* clean Pt(111), one impact of a neutral 14.3 eV Xe atom, incident at 45° from the normal, on a line that passes 1.84 Å from Pt at the top and 1.91 Å from Pt at the top, slab at 0 K, depths below the host's highest atom, negative above it: r2SCAN molecular dynamics (remark: one trajectory, not a mean) instantaneous depth of the bombarding particle 90.2 fs into the trajectory -1.66 angstrom, instantaneous depth of the bombarding particle 108.2 fs into the trajectory -1.54 angstrom, instantaneous depth of the bombarding particle 116.3 fs into the trajectory -1.56 angstrom, instantaneous depth of the bombarding particle 129.3 fs into the trajectory -1.73 angstrom, instantaneous depth of the bombarding particle 170.5 fs into the trajectory -2.58 angstrom, instantaneous depth of the bombarding particle 210.8 fs into the trajectory -3.48 angstrom